Simulation summary

| Formula | System | Method | CBM depth below vacuum [eV] |
|---|---|---|---|
| Si₃N₄ | film with its surfaces parallel to the (0001) planes, approx. thickness 7 Å, As instead of the outermost N | HSE06@PBE | 3.96 |
| R8 Ge(112̄0) | d_slab = 11.1 Å, hydrogen termination | DFT-PBEsol | 3.95 |